DFT results

SiMe3(NMe2) adsorbed on fluorinated monoclinic HfO2(-111), with 18.3 F per nm², non-dissociative adsorption, θ = 0.76 nm⁻² by HSE06-D3//r²SCAN+rVV10 (remark: not checked against measurements; the surface is metastable, as it has a lower form; a bond of the surface opens) => adsorption energy (negative if bound) -1.36 eV
gas-phase reaction BHEt2 → BHEt + Et by a collision-limit estimate on ωB97M-V//PBE0-D3(BJ) (remark: not checked against measurements) => log10 of an upper bound on the high-pressure rate constant in s⁻¹ (200 °C) -27.0, log10 of an upper bound on the high-pressure rate constant in s⁻¹ (300 °C) -18.7, log10 of an upper bound on the high-pressure rate constant in s⁻¹ (400 °C) -13.0
α-quartz SiO2 (space group P3221), Fe on Si's site, charge 0, spin 2, about C2 symmetry, nucleus: Si with 4 O at 1.61 to 1.62 Å, 3.13 Å from the atom with the most spin, mean of 2 alike by HSE06 hybrid DFT (remark: the isotropic part lacks core polarization) => isotropic ²⁹Si hyperfine coupling a -6.23 MHz, axial ²⁹Si hyperfine coupling b (A∥ = a + 2b) -0.89 MHz
initially bare NiSi(010), in the setting Pnma, whose b is the shortest axis, after adsorbing 14.2 Br per nm², 1.13 nm² cell by r²SCAN+rVV10 (remark: a rebuilt layer, which a real surface needn't reach; the starting surface has a lower form) => mean Bader charge (added Br bonded to 1 Si) -0.66 e, mean Br-Si bond length (added Br bonded to 1 Si) 2.246 Å
wurtzite ZnO, nearest-neighbor Cu_Zn–Zn_i pair, charge +1, atom: O with 1 Cu at 1.84 Å and 4 Zn at 2.03 to 2.24 Å, 1.8 Å from the defect by r2SCAN meta-GGA => Bader charge of O (ground state) -1.22 e, change in the Bader charge of O (from the perfect crystal) 0.05 e
InGaZnO4 (space group P2/m), nearest-neighbor Ga_Zn–Mg_Zn pair, Ga and Zn ordered in rows, charge +1, atom: Mg with 5 O at 1.96 to 2.20 Å, part of the defect by HSE06 ΔSCF on r²SCAN geometries (remark: such values missed their lab check, which had only other elements; the frozen core may make Mg's shifts 10 to 20% too large) => core-level Mg 2p binding-energy shift (relative to Mg on Zn's site at charge 0) 0.37 eV
amorphous oxide of In and Zn in the atomic ratio 1:2, In atom (neighbours O at 2.10, 2.17, 2.21, 2.23, 2.28 and 2.31 Å; H at 2.30 Å; nearest metal Zn at 3.03 Å; 2.3 Å from the defect) at interstitial H (charge 0; as H on metal; nearest metals Zn at 1.7 Å, Zn at 1.8 Å, In at 2.3 Å, In at 2.7 Å and Zn at 3.5 Å) by HSE06 on r²SCAN geometries (remark: a learned potential made the glass; this form is never the stable one in HSE06) => net s spin on the atom (in its PAW sphere) -0.005 electrons, net p spin on the atom (in its PAW sphere) -0.003 electrons, net d spin on the atom (in its PAW sphere) 0.002 electrons
(2×1)-reconstructed Si0.5Ge0.5(100) with each dimer atom capped by a single H, intact adsorbed O3, 0.82 nm⁻² coverage by r²SCAN on r²SCAN+rVV10 geometries (remark: one random arrangement of the alloy; at best metastable, as a reacted form is lower; a bond of the surface opens) => shift of the vacuum level by the adsorbate (relative to the adsorbate-free surface) 0.38 eV
OH- and H-passivated Si(100)-2×1 (one of each per dimer, OH lining one side of the row and H the other), F atom (bonded to Si of the surface; one of 2 alike) of reacted F2 (split into 2 × F (on Si)), 0.85 nm⁻² coverage by r²SCAN+rVV10 (remark: other products may be lower) => bond length F-Si (to the surface) 1.60 Å, height above the adsorbate-free surface's top heavy atom 0.1 Å
cleavage of hydrogen from surface-bound CH3NCH, with CH2NCH and H both staying adsorbed, on CoSi2(111) terminated by silicon by harmonic transition-state theory on RPBE//rev-vdW-DF2 => log10 of the forward rate constant in s⁻¹ (200 °C) -2.5, log10 of the forward rate constant in s⁻¹ (300 °C) 0.0, log10 of the forward rate constant in s⁻¹ (400 °C) 1.8, log10 of the backward rate constant in s⁻¹ (300 °C, per site at unit coverages) 7.6
Sb-doped SiGe (F-43m, 6.25% of Ge sites substituted, 1.5×10²¹ cm⁻³), ordered alloy, neutral dopants in a periodic supercell, undoped r2SCAN lattice parameters by r2SCAN meta-GGA (remark: not checked against measurements; rough, as the carriers share unlike valleys) => mean linear lattice strain if the cell were freed 0.418 %, linear lattice strain per dopant density 2.85 Å³, calculated change in the band gap from the dopants' lattice strain alone 0.019 eV
gas-phase reaction GeH3(NCO) → GeH2 + HNCO by PBE0-D3(BJ) (remark: not checked against measurements) => activation enthalpy at 298 K (one step) 235.4 kJ/mol, activation entropy at 298 K and 1 bar (one step) 1 J/(mol K)
Rh(111) with 9.1 F/nm² on the terrace, etch step *RhF3 + *F → RhF4(g) (the Rh is an adatom, and takes F from the terrace), cell area 0.99 nm² by rev-vdW-DF2//r²SCAN+rVV10 (remark: not checked against measurements; its electronic state is in doubt; r2SCAN+rVV10's magnetism here may be an artefact) => activation barrier 0.14 eV, reverse barrier (from the adsorbed products) 0.79 eV
BF3 on clean α-Al2O3(0001), non-dissociative adsorption, θ = 0.73 nm⁻² by r²SCAN+rVV10 (remark: partly dissociated, with a bond stretched by over 18%) => deformation energy of the surface 1.02 eV, deformation energy of the adsorbate 2.85 eV, interaction energy of the deformed adsorbate and surface -5.66 eV, nonlocal dispersion term of the adsorption energy -0.22 eV, zero-point energy change on adsorption 0.03 eV, highest harmonic wavenumber of the adsorbate 1303 cm-1
amorphous oxide of Ga and Zn in the atomic ratio 1:2, O atom (bonded to 1 Ga and 3 Zn; 3.14 Å from the defect) at an O vacancy (charge 0; the missing O was bonded to 2 Ga and 2 Zn; nearest metals Ga at 1.6 Å, Ga at 1.7 Å, Zn at 2.6 Å, Zn at 2.8 Å and Zn at 3.3 Å) by LAK on r²SCAN geometries (remark: such values missed their lab check; a learned potential made the glass; includes a lasting rearrangement of the glass) => quadrupole coupling C_Q of ¹⁷O 2.84 MHz
AbA/CaC/AbA-stacked 3-layer MoSe2, sites labeled bottom to top, uppercase for anions, carriers induced equally by top and bottom gates, Fermi-Dirac occupations at 300 K, frozen geometry by r²SCAN+rVV10 (remark: not checked against measurements) => share of the carriers on layer 1 from the bottom with 0.3×10¹³ holes per cm² 0.22, share of the carriers on layer 2 from the bottom with 0.3×10¹³ holes per cm² 0.56, share of the carriers on layer 3 from the bottom with 0.3×10¹³ holes per cm² 0.22, share of the carriers on layer 1 from the bottom with 0.3×10¹³ electrons per cm² 0.23, share of the carriers on layer 2 from the bottom with 0.3×10¹³ electrons per cm² 0.55, share of the carriers on layer 3 from the bottom with 0.3×10¹³ electrons per cm² 0.23
subsurface N_i in RuAl(100) (Al termination), 4 N adatoms per cell (5.6 nm⁻²), the most weakly bound one moved to its preferred site between 2.15 and 4.3 Å deep while the rest remain adsorbed by rev-vdW-DF2 => largest displacement of a host atom (in the cell, from all its N atoms together) 0.49 Å, strain energy of the host lattice (in the cell, from all its N atoms together) 3.12 eV
4H-SiC (space group P63mc), interstitial Fe, 4H polytype, charge 0, spin 1, about C3v symmetry, nucleus: C with 4 Si at 1.81 to 1.96 Å and 1 Fe at 2.05 Å, 2.05 Å from the atom with the most spin, mean of 3 alike by PBEsol on HSE06 geometries => isotropic ¹³C hyperfine coupling a -0.61 MHz, axial ¹³C hyperfine coupling b (A∥ = a + 2b) 2.15 MHz, net spin on the atom (in its Voronoi cell) 0.031 electrons
amorphous Si3N4 with 4.3 F and 4.3 NH per nm², band of the N-H stretch of NH bonded to two Si (3 modes per cell), simulation cell of 1.2 nm² by r²SCAN+rVV10 (remark: such values missed their lab check in r2SCAN+rVV10; one small patch, and a learned potential made the glass) => harmonic wavenumber of the band's lowest mode 3534 cm-1, harmonic wavenumber of the band's highest mode 3588 cm-1, harmonic wavenumber (as seen by a field normal to the surface) 3564 cm-1, harmonic wavenumber (as seen by a field parallel to the surface) 3543 cm-1
thermal ALD of RhAl on Al/Rh-terminated RhAl(110) from Rh(acac)(CO)2, then Al(N(CH3)2)3, then H2, doses: 10 Pa for 2 s then 100 Pa for 10 s then 100 Pa for 10 s, with 5 s purges, acac: acetylacetonate by a mean-field microkinetic model on optB88-vdW//rev-vdW-DF2 (worse than guessing on published processes) (remark: this model missed its lab check; the model has no sink for the precursor's carbon, so any that stays limits growth; saturation is unsure, as dense layers rebuild the surface; self-limited growth, with solid Al2O3 favoured) => net Al growth per cycle (400 °C) 1.7 atoms/nm², net Rh growth per cycle (400 °C) 1.7 atoms/nm²
monoclinic (P21/c) Hf0.5Zr0.5O2 with Gd on 3.12% of the cation sites, Ga on 3.12% of the cation sites and compensating vacancies on 1.56% of the O sites, stress-free, one quasi-random Hf15Zr15GdGaO63 cell by r²SCAN+rVV10 (remark: not checked against measurements) => energy relative to the polar Pca21 phase -30.6 meV per formula unit
Ni2Al3 (space group P-3m1), oxygen displaced off-center from the aluminum lattice site, Al 1a site by r2SCAN meta-GGA (remark: not checked against measurements) => formation energy relative to that of O's most stable site (extreme Ni-rich limit, where a native defect costs no energy) 3.06 eV, formation energy relative to that of O's most stable site (extreme Al-rich limit, where a native defect costs no energy) 4.70 eV, formation energy relative to that of O's most stable site (chemical potentials midway between their two extremes) 3.88 eV
bare Ru(0001), dicarbonyl(cyclopentadienyl)(ethyl)ruthenium adsorbed on a full inhibitor layer of bis(dimethylamino)dimethylsilane (bound by SiMe2(NMe2)2 → SiC6H17N2* + ½ H2; 1.9 per nm²), 1.57 nm² cell by r²SCAN+rVV10 => shortest distance from the molecule's H to an inhibitor's N 2.56 Å, height of the precursor's Ru above the undisturbed layer's top heavy atom 1.5 Å, net Bader charge of the adsorbed molecule -0.02 e
NiAl (space group Pm-3m), Hf diffusion by exchange with a vacancy, substitutional on the Al site, paired with V_Al by PBEsol on r²SCAN geometries (remark: not checked against measurements; an upper bound; activation energies built on it missed their lab check) => migration barrier (in all three dimensions) 2.14 eV, top of the highest hop in which the guest moves (above the lowest guest-vacancy pair) 1.42 eV